First-principles data

PBEsol on HSE06 geometries predicts that a defect pair of B incorporated on the Si sublattice and Mg incorporated on the Si sublattice (B(Si)–Mg(Si)) in 4H-silicon carbide (space group P6_3mc) (4H polytype, charge -1, spin 1, on the quasi-cubic site of Si and the quasi-cubic site of Si, about C1 symmetry, nucleus: C with 3 Si at 1.85 to 1.86 Å and 1 Mg at 2.16 Å, 3.53 Å from the atom with the most spin) (remark: the ground state is unsure) has an isotropic ¹³C hyperfine coupling a of 12.2 MHz, an axial ¹³C hyperfine coupling b (A∥ = a + 2b) of 16.1 MHz and a net spin on the atom (in its Voronoi cell) of 0.357 electrons. r2SCAN on HSE06 geometries predicts that substitutional Mo (Mo(C)) in diamond (carbon) (charge 0, spin 1, about Td symmetry, nucleus: C with 4 C at 1.50 to 1.56 Å, 2.59 Å from the atom with the most spin, mean of 12 alike) (remark: in a test radical the isotropic part was over 25% off the all-electron value) has an isotropic ¹³C hyperfine coupling a of 23.2 MHz and an axial ¹³C hyperfine coupling b (A∥ = a + 2b) of 1.69 MHz.